[DFT-r2SCAN] rhombohedral Ga3Sn2 (R-3m): imaginary part of the interband dielectric function at 0.5 eV = 97, imaginary part of the interband dielectric function at 0.75 eV = 51, imaginary part of the interband dielectric function at 1 eV = 50, imaginary part of the interband dielectric function at 1.25 eV = 58, imaginary part of the interband dielectric function at 1.5 eV = 47, imaginary part of the interband dielectric function at 2 eV = 18
[DFT-r2SCAN] monoclinic Ca2Ru2Ga2C (C2/m): imaginary part of the interband dielectric function at 3 eV = 11, imaginary part of the interband dielectric function at 5 eV = 5.5
[DFT-r2SCAN] hexagonal ScNbSnC (P-6m2): imaginary part of the interband dielectric function at 0.5 eV = 57, imaginary part of the interband dielectric function at 0.75 eV = 40, imaginary part of the interband dielectric function at 1 eV = 25, imaginary part of the interband dielectric function at 1.25 eV = 26, imaginary part of the interband dielectric function at 1.5 eV = 28, imaginary part of the interband dielectric function at 2 eV = 19
[DFT-r2SCAN] tetragonal Ca2AuSn (P4/mmm): imaginary part of the interband dielectric function at 0.5 eV = 14, imaginary part of the interband dielectric function at 0.75 eV = 36, imaginary part of the interband dielectric function at 1 eV = 55, imaginary part of the interband dielectric function at 1.25 eV = 32, imaginary part of the interband dielectric function at 1.5 eV = 19, imaginary part of the interband dielectric function at 2 eV = 8.9
[DFT-r2SCAN] hexagonal CsC8 (P6/mmm): imaginary part of the interband dielectric function at 3 eV = 0.66, imaginary part of the interband dielectric function at 5 eV = 2.0
[r2SCAN+rVV10] cubic Pt2AuBi4 (Fd-3m): imaginary part of the interband dielectric function at 0.5 eV = 30, imaginary part of the interband dielectric function at 0.75 eV = 39, imaginary part of the interband dielectric function at 1 eV = 42, imaginary part of the interband dielectric function at 1.25 eV = 25, imaginary part of the interband dielectric function at 1.5 eV = 24, imaginary part of the interband dielectric function at 2 eV = 29
[DFT-r2SCAN] monoclinic Mg2AuZn6 (C2/m): imaginary part of the interband dielectric function at 0.5 eV = 95, imaginary part of the interband dielectric function at 0.75 eV = 77, imaginary part of the interband dielectric function at 1 eV = 47, imaginary part of the interband dielectric function at 1.25 eV = 37, imaginary part of the interband dielectric function at 1.5 eV = 32, imaginary part of the interband dielectric function at 2 eV = 28
[DFT-r2SCAN] orthorhombic Ba3Zn3Ga2 (Cmcm): imaginary part of the interband dielectric function at 3 eV = 12, imaginary part of the interband dielectric function at 5 eV = 4.7
[DFT-r2SCAN] monoclinic Y2ScIr2 (C2/m): imaginary part of the interband dielectric function at 3 eV = 15, imaginary part of the interband dielectric function at 5 eV = 8.4
[DFT-r2SCAN] rhombohedral CaLa2Ir9 (R-3m): imaginary part of the interband dielectric function at 0.5 eV = 96, imaginary part of the interband dielectric function at 0.75 eV = 59, imaginary part of the interband dielectric function at 1 eV = 51, imaginary part of the interband dielectric function at 1.25 eV = 38, imaginary part of the interband dielectric function at 1.5 eV = 38, imaginary part of the interband dielectric function at 2 eV = 30
[DFT-r2SCAN] rhombohedral SrNi2RuGa4 (R-3m): imaginary part of the interband dielectric function at 0.5 eV = 26, imaginary part of the interband dielectric function at 0.75 eV = 30, imaginary part of the interband dielectric function at 1 eV = 14, imaginary part of the interband dielectric function at 1.25 eV = 21, imaginary part of the interband dielectric function at 1.5 eV = 25, imaginary part of the interband dielectric function at 2 eV = 16
[DFT-r2SCAN] orthorhombic Ca2LaAg3 (Cmmm): imaginary part of the interband dielectric function at 3 eV = 5.6, imaginary part of the interband dielectric function at 5 eV = 4.4
[DFT-r2SCAN] tetragonal Mg5Pt4Zn4 (I4/m): imaginary part of the interband dielectric function at 3 eV = 8.8, imaginary part of the interband dielectric function at 5 eV = 4.8
[DFT-r2SCAN] hexagonal Mg2Ge (P-62m): imaginary part of the interband dielectric function at 0.5 eV = 8.0, imaginary part of the interband dielectric function at 0.75 eV = 2.4, imaginary part of the interband dielectric function at 1 eV = 4.0, imaginary part of the interband dielectric function at 1.25 eV = 8.3, imaginary part of the interband dielectric function at 1.5 eV = 19, imaginary part of the interband dielectric function at 2 eV = 29
[DFT-r2SCAN] orthorhombic Ni3Sn (Pmmn): imaginary part of the interband dielectric function at 0.5 eV = 70, imaginary part of the interband dielectric function at 0.75 eV = 43, imaginary part of the interband dielectric function at 1 eV = 33, imaginary part of the interband dielectric function at 1.25 eV = 29, imaginary part of the interband dielectric function at 1.5 eV = 24, imaginary part of the interband dielectric function at 2 eV = 15
[DFT-r2SCAN] tetragonal YCu4P3 (P4/nmm): imaginary part of the interband dielectric function at 3 eV = 17, imaginary part of the interband dielectric function at 5 eV = 7.8
[DFT-r2SCAN] Mg4Cu2Zn (R-3m): imaginary part of the interband dielectric function at 3 eV = 5.3, imaginary part of the interband dielectric function at 5 eV = 2.3
[DFT-r2SCAN] tetragonal Ca8In (I4/mmm): imaginary part of the interband dielectric function at 0.5 eV = 93, imaginary part of the interband dielectric function at 0.75 eV = 42, imaginary part of the interband dielectric function at 1 eV = 26, imaginary part of the interband dielectric function at 1.25 eV = 20, imaginary part of the interband dielectric function at 1.5 eV = 15, imaginary part of the interband dielectric function at 2 eV = 6.0
[DFT-r2SCAN] Rh2CuInB (P4/mmm): imaginary part of the interband dielectric function at 3 eV = 13, imaginary part of the interband dielectric function at 5 eV = 9.1
[DFT-r2SCAN] Ba2Pd6ZnIn (R-3): imaginary part of the interband dielectric function at 0.5 eV = 58, imaginary part of the interband dielectric function at 0.75 eV = 34, imaginary part of the interband dielectric function at 1 eV = 37, imaginary part of the interband dielectric function at 1.25 eV = 23, imaginary part of the interband dielectric function at 1.5 eV = 19, imaginary part of the interband dielectric function at 2 eV = 13
[r2SCAN+rVV10] tetragonal Sn3AsSe2 (I4/mmm): imaginary part of the interband dielectric function at 0.5 eV = 37, imaginary part of the interband dielectric function at 0.75 eV = 33, imaginary part of the interband dielectric function at 1 eV = 27, imaginary part of the interband dielectric function at 1.25 eV = 30, imaginary part of the interband dielectric function at 1.5 eV = 28, imaginary part of the interband dielectric function at 2 eV = 45
[r2SCAN+rVV10] As2Se3 (P-31c): imaginary part of the interband dielectric function at 0.5 eV = 7.5, imaginary part of the interband dielectric function at 0.75 eV = 14, imaginary part of the interband dielectric function at 1 eV = 14, imaginary part of the interband dielectric function at 1.25 eV = 25, imaginary part of the interband dielectric function at 1.5 eV = 23, imaginary part of the interband dielectric function at 2 eV = 34
[DFT-r2SCAN] Zr2CS MAX phase (P63/mmc): imaginary part of the interband dielectric function at 3 eV = 8.7, imaginary part of the interband dielectric function at 5 eV = 8.6
[DFT-r2SCAN] tetragonal Pt2CuB2 (I4/mmm): imaginary part of the interband dielectric function at 3 eV = 16, imaginary part of the interband dielectric function at 5 eV = 8.8
[DFT-r2SCAN] cubic ZrNi4Al (F-43m): imaginary part of the interband dielectric function at 0.5 eV = 139, imaginary part of the interband dielectric function at 0.75 eV = 55, imaginary part of the interband dielectric function at 1 eV = 36, imaginary part of the interband dielectric function at 1.25 eV = 37, imaginary part of the interband dielectric function at 1.5 eV = 33, imaginary part of the interband dielectric function at 2 eV = 17
[DFT-r2SCAN] tetragonal Cr5Os (P4/mmm): imaginary part of the interband dielectric function at 3 eV = 32, imaginary part of the interband dielectric function at 5 eV = 13
[DFT-r2SCAN] orthorhombic Ca7Tl2PbN2 (Cmmm): imaginary part of the interband dielectric function at 0.5 eV = 9.3, imaginary part of the interband dielectric function at 0.75 eV = 5.2, imaginary part of the interband dielectric function at 1 eV = 3.7, imaginary part of the interband dielectric function at 1.25 eV = 4.6, imaginary part of the interband dielectric function at 1.5 eV = 8.8, imaginary part of the interband dielectric function at 2 eV = 15
[DFT-r2SCAN] orthorhombic MgNi5As3 (Cmcm): imaginary part of the interband dielectric function at 0.5 eV = 73, imaginary part of the interband dielectric function at 0.75 eV = 50, imaginary part of the interband dielectric function at 1 eV = 33, imaginary part of the interband dielectric function at 1.25 eV = 29, imaginary part of the interband dielectric function at 1.5 eV = 26, imaginary part of the interband dielectric function at 2 eV = 17
[DFT-r2SCAN] FeB-type HfSi: imaginary part of the interband dielectric function at 0.5 eV = 61, imaginary part of the interband dielectric function at 0.75 eV = 50, imaginary part of the interband dielectric function at 1 eV = 39, imaginary part of the interband dielectric function at 1.25 eV = 32, imaginary part of the interband dielectric function at 1.5 eV = 26, imaginary part of the interband dielectric function at 2 eV = 19
[DFT-r2SCAN] Y2RhAu3Al4 (P-4m2): imaginary part of the interband dielectric function at 3 eV = 10, imaginary part of the interband dielectric function at 5 eV = 6.9
[DFT-r2SCAN] monoclinic Sr3Ca2Rh2 (C2/m): imaginary part of the interband dielectric function at 0.5 eV = 42, imaginary part of the interband dielectric function at 0.75 eV = 26, imaginary part of the interband dielectric function at 1 eV = 25, imaginary part of the interband dielectric function at 1.25 eV = 18, imaginary part of the interband dielectric function at 1.5 eV = 18, imaginary part of the interband dielectric function at 2 eV = 12
[DFT-r2SCAN] Ca3ZnGa2 (Cmmm): imaginary part of the interband dielectric function at 0.5 eV = 21, imaginary part of the interband dielectric function at 0.75 eV = 11, imaginary part of the interband dielectric function at 1 eV = 8.1, imaginary part of the interband dielectric function at 1.25 eV = 11, imaginary part of the interband dielectric function at 1.5 eV = 15, imaginary part of the interband dielectric function at 2 eV = 11